Computed values

| compound | space group | system | method | remark | result |
|---|---|---|---|---|---|
| AlBNP | P-6m2 | +1% uniaxial strain parallel to [11-20] | PBE0@PBE | - | calculated energy band gap 0.99 eV |
| ordered HgSe0.5S0.5 | P-4m2 | (100)-plane biaxial strain: -3.6%, cell clamped out of plane | PBE | without LO-TO splitting | highest phonon wavenumber at q = 0 (without LO–TO splitting) 241 cm⁻¹ |